First-principles data

Compound & Case & Method & Remark & Result \\
\hline
freestanding (001)-oriented rutile TiO$_2$ (P42/mnm) film 10 cation layers thick & (2×2) surface cell of 84 Å², 4 HCl adsorbed per side & PBEsol on r2SCAN+rVV10 geometries & not checked against measurements & E$_{surf}$ (mean of both faces, relative to the crystal and free HCl at 0 K) 0.14 J/m^2; E$_{ads}$ per HCl on the clean slab (negative if exothermic) -1.539 eV \\
free-standing rock-salt (Fm-3m) ZnO(110) slab with 5 cation layers & clean surface & LDA on r2SCAN+rVV10 geometries & not checked against measurements; unsure, as the film's gap is nearly or fully closed in r2SCAN+rVV10 & E$_{surf}$ (mean of both faces) 1.88 J/m^2; energy above the bulk wurtzite phase (P63mc) 818.4 meV per cation; absolute electrostatic potential energy difference between the vacuum regions on either side of the slab 0.00 eV \\
Pca2_1 ZrO$_2$ (010) slab in vacuum (8 cation layers) & c as the polar axis, unpassivated & one-shot HSE06 on r2SCAN+rVV10 orbitals and geometries & not checked against measurements & E$_{surf}$ (mean of both faces) 1.75 J/m^2; total energy relative to the bulk m-phase (P21/c) 428.3 meV per cation; E(parent bulk) − E(monoclinic P21/c bulk) 62.4 meV per cation \\
substrate-free HfO$_2$ film 8 cation layers thick, cut parallel to the (111) plane of the monoclinic P21/c crystal & equilibrium in-plane lattice, per-area values based on the as-cut area, adsorbate-free & LDA on r2SCAN+rVV10 geometries & not checked against measurements & E$_{surf}$ (mean of both faces) 1.56 J/m^2; total energy relative to the bulk m-phase (P21/c) 296.3 meV per cation; absolute electrostatic potential energy difference between the vacuum regions on either side of the slab 0.00 eV \\